Simulation summary

amorphous InGaZnO4 (cooled at 270 K/ps), In atom (bonded to 5 O; 3.99 Å from the defect) at interstitial H (charge -1; as H on metal; nearest metals In at 1.8 Å, Zn at 2.0 Å, Zn at 2.5 Å, Ga at 3.2 Å and Zn at 3.2 Å) by LAK on r²SCAN geometries (remark: such values missed their lab check, which had only other elements; a learned potential made the glass; usually not the lowest form at this charge; includes a lasting rearrangement of the glass) -> quadrupole coupling constant C_Q of ¹¹⁵In -124 MHz